Cd2Ba3Sb4 in No. 12, relaxed using the r2SCAN functional, b the shortest axis and a the longest; r2SCAN + SOC + Boltzmann transport with a constant mean free path (remark: the same calculation in r2SCAN missed its lab check; without dispersion, so weakly bound layers or chains may lie too far apart; its Fermi surface is small, so slight doping could change this greatly; so anisotropic that a polycrystal's value can lie far from the mean); apparent carrier density 1/(e·abs(⟨RH⟩)) at 295 K: 0.0446 ×10²² cm⁻³; ratio of Hall mobility to mean free path (in nm) at 295 K: 6.41 cm²/Vs
LaCu2Si2 in I4/mmm, r2SCAN structure; r2SCAN + Boltzmann transport with a constant mean free path (remark: this method missed its lab check); apparent carrier density 1/(e·abs(⟨RH⟩)) at 295 K: 1.85 ×10²² cm⁻³; ratio of Hall mobility to mean free path (in nm) at 295 K: 2.21 cm²/Vs
CsCl-type OsHf, crystal structure from r2SCAN; r2SCAN + Boltzmann transport with a constant mean free path (remark: this method missed its lab check); apparent carrier density 1/(e·abs(⟨RH⟩)) at 295 K: 1.10 ×10²² cm⁻³; ratio of Hall mobility to mean free path (in nm) at 295 K: 2.03 cm²/Vs
Sr2LiGe3 in No. 58, r2SCAN-relaxed structure, c < a < b; PBEsol + Boltzmann transport with a constant mean free path (remark: the same calculation in r2SCAN missed its lab check; so anisotropic that a polycrystal's value can lie far from the mean; numerically unsure, as it hardly conducts in one direction); apparent carrier density 1/(e·abs(⟨RH⟩)) at 295 K: 0.547 ×10²² cm⁻³
Ni3N in P6322, r2SCAN structure; LAK + Boltzmann transport with a constant mean free path (remark: the same calculation in r2SCAN missed its lab check; so anisotropic that a polycrystal's value can lie far from the mean); apparent carrier density 1/(e·abs(⟨RH⟩)) at 295 K: 1.71 ×10²² cm⁻³; ratio of Hall mobility to mean free path (in nm) at 295 K: 2.47 cm²/Vs
Ni2BaGe2 in No. 139, crystal structure from r2SCAN; r2SCAN + SOC + Boltzmann transport with a constant mean free path (remark: the same calculation in r2SCAN missed its lab check; so anisotropic that a polycrystal's value can lie far from the mean); apparent carrier density 1/(e·abs(⟨RH⟩)) at 295 K: 4.81 ×10²² cm⁻³; ratio of Hall mobility to mean free path (in nm) at 295 K: 0.947 cm²/Vs
Ba5Pb3 in I4/mcm, r2SCAN structure; r2SCAN + SOC + Boltzmann transport with a constant mean free path (remark: the same calculation in r2SCAN missed its lab check; the structure isn't fully relaxed; so anisotropic that a polycrystal's value can lie far from the mean); apparent carrier density 1/(e·abs(⟨RH⟩)) at 295 K: 0.234 ×10²² cm⁻³; ratio of Hall mobility to mean free path (in nm) at 295 K: 2.37 cm²/Vs
Ru6ScP4 in No. 187, crystal structure from r2SCAN; HSE06 + Boltzmann transport with a constant mean free path (remark: the same calculation in r2SCAN missed its lab check; so anisotropic that a polycrystal's value can lie far from the mean); apparent carrier density 1/(e·abs(⟨RH⟩)) at 295 K: 12.1 ×10²² cm⁻³; ratio of Hall mobility to mean free path (in nm) at 295 K: 0.250 cm²/Vs
cubic ReO3 in No. 221, crystal structure from r2SCAN; PBEsol + Boltzmann transport with a constant mean free path (remark: the same calculation in r2SCAN missed its lab check); apparent carrier density 1/(e·abs(⟨RH⟩)) at 295 K: 2.54 ×10²² cm⁻³; ratio of Hall mobility to mean free path (in nm) at 295 K: 1.90 cm²/Vs
In2IrBa in No. 63, r2SCAN-relaxed structure, a < c < b; PBEsol + Boltzmann transport with a constant mean free path (remark: the same calculation in r2SCAN missed its lab check; so anisotropic that a polycrystal's value can lie far from the mean); apparent carrier density 1/(e·abs(⟨RH⟩)) at 295 K: 5.01 ×10²² cm⁻³; ratio of Hall mobility to mean free path (in nm) at 295 K: 0.617 cm²/Vs
BaAg in Pnma, r2SCAN structure, axes b < c < a; LAK + Boltzmann transport with a constant mean free path (remark: the same calculation in r2SCAN missed its lab check; the mean Hall coefficient's sign depends on the scattering that is assumed); apparent carrier density 1/(e·abs(⟨RH⟩)) at 295 K: 1.86 ×10²² cm⁻³; ratio of Hall mobility to mean free path (in nm) at 295 K: 1.09 cm²/Vs
D0a Pt3Nb, r2SCAN-relaxed structure, a < c < b; r2SCAN + Boltzmann transport with a constant mean free path (remark: this method missed its lab check; so anisotropic that a polycrystal's value can lie far from the mean); apparent carrier density 1/(e·abs(⟨RH⟩)) at 295 K: 2.06 ×10²² cm⁻³; ratio of Hall mobility to mean free path (in nm) at 295 K: 2.03 cm²/Vs
CdPdLa in No. 189, crystal structure from r2SCAN; r2SCAN + Boltzmann transport with a constant mean free path (remark: this method missed its lab check); apparent carrier density 1/(e·abs(⟨RH⟩)) at 295 K: 5.05 ×10²² cm⁻³; ratio of Hall mobility to mean free path (in nm) at 295 K: 0.689 cm²/Vs
SnCa2Ge2 in No. 127, crystal structure from r2SCAN; PBEsol + Boltzmann transport with a constant mean free path (remark: the same calculation in r2SCAN missed its lab check); apparent carrier density 1/(e·abs(⟨RH⟩)) at 295 K: 2.61 ×10²² cm⁻³; ratio of Hall mobility to mean free path (in nm) at 295 K: 1.26 cm²/Vs
PbAu5K3 in No. 74, r2SCAN-relaxed structure, a < c < b; PBEsol + Boltzmann transport with a constant mean free path (remark: the same calculation in r2SCAN missed its lab check; so anisotropic that a polycrystal's value can lie far from the mean); apparent carrier density 1/(e·abs(⟨RH⟩)) at 295 K: 0.206 ×10²² cm⁻³; ratio of Hall mobility to mean free path (in nm) at 295 K: 6.83 cm²/Vs
Zr2CuSi4 in Cmcm, r2SCAN structure, axes c < a < b; LAK + Boltzmann transport with a constant mean free path (remark: the same calculation in r2SCAN missed its lab check; so anisotropic that a polycrystal's value can lie far from the mean); apparent carrier density 1/(e·abs(⟨RH⟩)) at 295 K: 0.879 ×10²² cm⁻³; ratio of Hall mobility to mean free path (in nm) at 295 K: 3.02 cm²/Vs
InPtLu in No. 189, crystal structure from r2SCAN; HSE06 + Boltzmann transport with a constant mean free path (remark: the same calculation in r2SCAN missed its lab check; so anisotropic that a polycrystal's value can lie far from the mean); apparent carrier density 1/(e·abs(⟨RH⟩)) at 295 K: 2.88 ×10²² cm⁻³; ratio of Hall mobility to mean free path (in nm) at 295 K: 1.45 cm²/Vs
Ta5N6 in No. 193, crystal structure from r2SCAN; LAK + Boltzmann transport with a constant mean free path (remark: the same calculation in r2SCAN missed its lab check); apparent carrier density 1/(e·abs(⟨RH⟩)) at 295 K: 1.56 ×10²² cm⁻³; ratio of Hall mobility to mean free path (in nm) at 295 K: 2.22 cm²/Vs
MgZn2-type Pb2K, crystal structure from r2SCAN; r2SCAN + Boltzmann transport with a constant mean free path (remark: this method missed its lab check; the bands' parts of the mean Hall coefficient nearly cancel, so unequal scattering could change even its sign); apparent carrier density 1/(e·abs(⟨RH⟩)) at 295 K: 4.93 ×10²² cm⁻³; ratio of Hall mobility to mean free path (in nm) at 295 K: 0.575 cm²/Vs
rock-salt LuS in No. 225, crystal structure from r2SCAN; LAK + Boltzmann transport with a constant mean free path (remark: the same calculation in r2SCAN missed its lab check); apparent carrier density 1/(e·abs(⟨RH⟩)) at 295 K: 3.27 ×10²² cm⁻³; ratio of Hall mobility to mean free path (in nm) at 295 K: 2.04 cm²/Vs
BaIn2 in Imma, r2SCAN structure, axes a < b < c; HSE06 + Boltzmann transport with a constant mean free path (remark: the same calculation in r2SCAN missed its lab check); apparent carrier density 1/(e·abs(⟨RH⟩)) at 295 K: 0.673 ×10²² cm⁻³; ratio of Hall mobility to mean free path (in nm) at 295 K: 1.40 cm²/Vs
ThCr2Si2-type Ru2BaAs2, crystal structure from r2SCAN; r2SCAN + SOC + Boltzmann transport with a constant mean free path (remark: the same calculation in r2SCAN missed its lab check); apparent carrier density 1/(e·abs(⟨RH⟩)) at 295 K: 2.36 ×10²² cm⁻³; ratio of Hall mobility to mean free path (in nm) at 295 K: 0.986 cm²/Vs
TlAu5K3 in No. 74, r2SCAN-relaxed structure, a < c < b; LAK + Boltzmann transport with a constant mean free path (remark: the same calculation in r2SCAN missed its lab check); apparent carrier density 1/(e·abs(⟨RH⟩)) at 295 K: 0.578 ×10²² cm⁻³; ratio of Hall mobility to mean free path (in nm) at 295 K: 2.82 cm²/Vs
Cd4Pt2Ba in No. 136, crystal structure from r2SCAN; r2SCAN + Boltzmann transport with a constant mean free path (remark: this method missed its lab check; the bands' parts of the mean Hall coefficient nearly cancel, so unequal scattering could change even its sign); apparent carrier density 1/(e·abs(⟨RH⟩)) at 295 K: 8.85 ×10²² cm⁻³; ratio of Hall mobility to mean free path (in nm) at 295 K: 0.400 cm²/Vs